Simulation summary

| Compound | Symmetry | System | Functional | Remark | Electron band mass [mₑ] | expt. |
|---|---|---|---|---|---|---|
| Mg2Cd4ZnSe7 | R3m | +3% uniaxial strain along [0001], other dimensions held | DFT-PBEsol | - | 0.09 | - |
| ordered Zr0.75Ti0.25O2 | Amm2 | - | DFT (LDA) | doubtful | 1.26 | - |
| cubic WO3 | - | ε_biax = +1% in the (001) plane | DFT-r2SCAN | doubtful | 0.27 | unstrained WO3 (P21/c): electron mass = 0.9 m_e (298 K, approximate value) |
| CuNa2P | Cmcm | under uniaxial strain of +1.2% in the [100] direction | DFT-PBEsol | - | 0.24 | - |
| Nb2NaKO6 | R3m | - | DFT-r2SCAN | - | 0.95 | - |
| 33R-SiC | R3m | +3% uniaxial strain along [11-20] | GFN1-xTB (tight binding) | - | 0.58 | unstrained SiC (phase not stated): electron mass = 0.6 m_e |
| KRbO8I2 | R-3m | - | DFT-PBEsol | - | 0.79 | - |
| ordered ZrS1.5Se0.5 | - | atomically thin sheet, biaxial strain ε∥ = -0.8% | LDA (VWN) | doubtful | 1.20 | - |
| K3P | P63/mmc | - | DFT (LDA) | - | 0.14 | - |
| GeSi7 | R3m | - | revTPSS | - | 0.26 | - |
| SnSi3 | P-4m2 | - | DFT-PBE | doubtful: the gap is so narrow that the bands may be inverted | 0.26 | - |
| CdPbSSe | R3m | ε_biax = +3% in the (0001) plane | r²SCAN+rVV10 | - | 0.25 | - |
| SnCdLa2O6 | P21/c | +3.6% shear deformation between [100] and [010] | DFT-PBEsol | - | 0.60 | - |
| SiH | P-3m1 | -2% biaxial strain in the (0001) plane | rev-vdW-DF2 | - | 0.30 | - |
| SnGe3Se3Te | Pm | - | rev-vdW-DF2 | - | 0.23 | - |
| ordered AlP0.5Sb0.5 | P3m1 | - | MS2 | - | 0.19 | - |
| ZrPbO3 | P4mm | ε_biax = -2% in the (001) plane | rev-vdW-DF2 | - | 0.32 | - |
| raspite (WPbO4) | P21/c | - | DFT-PBE | doubtful | 1.59 | - |
| corundum-type Mg4Ta2O9 | P-3c1 | - | DFT-r2SCAN | - | 1.25 | - |
| SnNb2O6 | P-3m1 | external pressure of 6 GPa | DFT-PBEsol | doubtful | 1.50 | - |
| TaK2SbO6 | P4/mmm | - | DFT-r2SCAN | - | 0.26 | - |
| TiHfSiGeO8 | I-4m2 | - | DFT-PBE | doubtful | 3.00 | - |
| GaAl7N8 | P3m1 | -0.75% biaxial strain in the (0001) plane | DFT-PBE | - | 0.31 | - |
| zinc-blende InP | F-43m | +1.2% biaxial strain in the (001) plane | DFT-PBEsol | - | 0.04 | unstrained InP (F-43m): electron mass = 0.077 m_e (at Γ) |
| natrite (Na2CO3) | - | ε_biax = -0.75% in the (001) plane | DFT-PBE | - | 0.61 | - |
| Zn7HgSe4S4 | Pm | +2% (001) biaxial strain, out-of-plane dimension fixed | DFT-PBEsol | - | 0.10 | - |
| MnMgTe2 | Cm | - | DFT-PBEsol | - | 1.58 | - |
| InGa2N3 | Cm | -1% uniaxial strain along [010] | DFT-PBEsol | - | 0.09 | - |
| PbTiSr2O6 | P4/mmm | - | DFT-PBEsol | - | 0.17 | - |
| ScSb3Se2Te4 | R3m | - | PBE+D3(BJ) | doubtful: the gap is so narrow that the bands may be inverted | 0.18 | - |
| Mg6S4SeTe | P3m1 | - | DFT-PBEsol | - | 0.23 | - |
| NbZrNO3 | P21 | - | SCAN | doubtful | 2.68 | - |